According to r2SCAN with HSE06 band edges, the La<sub>Ca</sub> defect in alpha-CaAlF<sub>5</sub> (remark: further charges may be stable) has a ZPL energy for hole capture by the -1 charge state of 8.29 eV, a Franck–Condon shift for hole capture at charge -1 of 1.95 eV, a peak photon energy emitted if hole capture by the -1 charge state is radiative of 6.34 eV and a PL FWHM (300 K, hole capture, initial charge -1) of 0.85 eV.

According to r²SCAN, the neutral v<sub>Ga</sub> defect in Ca<sub>3</sub>Ga<sub>2</sub>Si<sub>3</sub>O<sub>12</sub> garnet (gallium chemical potential at its upper limit) has an E<sub>f</sub> of 10.98 eV.

According to HSE, DyTmGeI<sub>2</sub> [R3m] (remark: 4f levels left out) has a calculated electronic band gap of a single layer of 0.56 eV.

According to r2SCAN with HSE06 band edges, the O<sub>i</sub> defect in zinc tin oxide ZnSn<sub>2</sub>O<sub>5</sub> [Cmcm] has an unpaired-electron count n<sub>unp</sub> at a net charge of +2 of 0.00, an unpaired-electron count n<sub>unp</sub> at a net charge of +1 of 1, an unpaired-electron count n<sub>unp</sub> at a net charge of 0 of 0.00 and an unpaired-electron count n<sub>unp</sub> at a net charge of -2 of 0.00.